DFT results

Calculations on Ca₃Ni₂Ga₃ (space group Cmcm) with r2SCAN yield an elastic modulus c11 of 82.3 GPa, an elastic modulus c12 of 39.2 GPa, an elastic modulus c13 of 60.5 GPa, an elastic modulus c22 of 72.8 GPa, an elastic modulus c23 of 34.2 GPa and an elastic modulus c33 of 103 GPa. With r²SCAN+rVV10, we obtain for La₃InTe₆ (space group Cmc2₁) an elastic modulus c44 of 14.2 GPa, an elastic modulus c55 of 16.3 GPa and an elastic modulus c66 of 16.2 GPa. Calculations on copper(II) hexafluorosilicate (space group P-1) with r2SCAN yield an elastic modulus c44 of 44.7 GPa, an elastic modulus c55 of 39.5 GPa, an elastic modulus c66 of 32.4 GPa, an elastic modulus c14 of 18.6 GPa, an elastic modulus c15 of -5.8 GPa and an elastic modulus c16 of 6.6 GPa. Calculations on Ca₂FeWO₆ (space group P1) with r²SCAN+U yield an elastic modulus c44 of 38.5 GPa, an elastic modulus c55 of 41.5 GPa, an elastic modulus c66 of 64.6 GPa, an elastic modulus c14 of -3.5 GPa, an elastic modulus c15 of -4.2 GPa and an elastic modulus c16 of 6.8 GPa. With r²SCAN+rVV10, we obtain for AlCrSe₃ (space group Cmc2₁) an elastic modulus c44 of 6.5 GPa, an elastic modulus c55 of 39.5 GPa and an elastic modulus c66 of 14.9 GPa. With r2SCAN, we obtain for Sr4Ca3Au2 (space group C2/m) an elastic modulus c44 of 5.9 GPa, an elastic modulus c55 of 8.5 GPa, an elastic modulus c66 of 14.8 GPa, an elastic modulus c15 of 0.5 GPa, an elastic modulus c25 of 1.4 GPa and an elastic modulus c35 of -0.6 GPa. Calculations on EuZn₂P₂ (space group P-3m1) with r2SCAN yield an elastic modulus c11 of 147 GPa, an elastic modulus c12 of 36.9 GPa, an elastic modulus c13 of 39.0 GPa, an elastic modulus c33 of 122 GPa, an elastic modulus c44 of 42.0 GPa and an elastic modulus c14 of 9.3 GPa. With r2SCAN, we obtain for Y₇Ta₃O₁₈ (space group P-1) an elastic modulus c45 of -14.2 GPa, an elastic modulus c46 of -6.0 GPa and an elastic modulus c56 of -1.3 GPa.